Computed values

α-cristobalite SiO2(101) with 4.9 single silanols per nm², etch step (*O)3SiF + HF(g) + H2O(g) → (*O)2SiF2 + *OH + H2O(g) (HF breaking the Si-O back bond, with H2O as the proton's relay), 1.63 nm² cell | HSE06-D3(BJ)//r2SCAN+rVV10 (remark: r2SCAN+rVV10 missed its lab check on barriers; a lower path may exist) | activation energy E$_a$, referenced to the adsorbed state: 1.47 eV | transition state energy with respect to the separated reactants: 0.21 eV | reverse barrier height referenced to the adsorbed products: 0.49 eV
(100) surface of Si$_{0.5}$Ge$_{0.5}$ in the 2×1 reconstruction with one H at each end of every dimer, etch step (*GeH)(*Si)2SiF + HF(g) + H2O(g) → (*Si)2SiF2 + *GeH2 + H2O(g) (HF breaking the Si-Ge dimer bond, with H2O as the proton's relay), Si site, nearest neighbors before the step: F 1.62 Å, Si 2.35 Å, Si 2.36 Å, Ge 2.46 Å, bond broken: 2.46 Å, cell area: 1.22 nm² | rev-vdW-DF2//r2SCAN+rVV10 (remark: r2SCAN+rVV10 missed its lab check on barriers; one random arrangement of the alloy) | forward barrier from the adsorbed state: 0.78 eV | TS energy relative to isolated reactants: -0.02 eV | reverse activation barrier with respect to the adsorbed final state: 1.52 eV | ΔE$_{overall}$ (maximum of later-state minus earlier-state energy, incl. desorption): 0.79 eV
NH$_2$- and H-passivated Si(100)-(2×1) with one of each on every dimer and the NH$_2$ groups lined up on a single side of the row, reaction NH2* + BuSH → SBu* + NH3 (BuSH = butanethiol), supercell area of 1.18 nm² | rev-vdW-DF2//r2SCAN+rVV10 (remark: r2SCAN+rVV10 missed its lab check on barriers) | activation energy E$_a$ referenced to the adsorbed state: 0.43 eV | E$_{TS}$ relative to the separated reactants: -0.10 eV
OH-terminated amorphous HfO$_2$ (6.7 OH nm⁻²), reaction C4H4N* + H* → pyrrole at a full inhibitor layer of pyrrole (bound by pyrrole + OH* → C4H4N* + H2O; 3.3 per nm²), supercell area of 1.19 nm² | rev-vdW-DF2//r2SCAN+rVV10 (remark: r2SCAN+rVV10 missed its lab check on layers' densities and losses; one patch of a glass that a learned potential made) | activation barrier: 0.48 eV | heat of reaction at the DFT energy level (ΔE), to adsorbed products: 0.17 eV | E$_{rxn}$, separated final state: 0.85 eV | E$_{des}$ of the gaseous product: 0.68 eV
a-Si$_3$N$_4$ with 4.3 NH$_2$/nm² and 4.3 NH/nm², reaction N-H* + SiMe2(nOct)(NMe2) → N-SiMe2(nOct)* + HNMe2 (SiMe2(nOct)(NMe2) = (dimethylamino)dimethyl(octyl)silane), supercell area of 2.33 nm² | rev-vdW-DF2//r2SCAN+rVV10 (remark: r2SCAN+rVV10 missed its lab check on barriers; its edge-sharing tetrahedra may be unusually reactive; one patch of a glass that a learned potential made; the slab has a lower form) | activation energy E$_a$ referenced to the adsorbed state: 1.43 eV | E$_{TS}$ relative to the separated reactants: 0.47 eV
OH-terminated anatase TiO$_2$(001) with 4.7 terminal OH groups per nm², reaction O-TiCl3* + H2O → O-TiCl2(OH)* + HCl (co-reactant's ligand exchange; following O-H* + TiCl4 → O-TiCl3* + HCl; the grafted Ti is bonded to one O and one OH of the surface), surface supercell of 1.28 nm² | rev-vdW-DF2//r2SCAN+rVV10 (remark: r2SCAN+rVV10 missed its lab check on barriers; a higher saddle may lie on the way; the barrier may be largely the molecule's release from another site) | E$_a$ (relative to the adsorbed state): 0.80 eV | E$_{TS}$ relative to separated reactants: -0.03 eV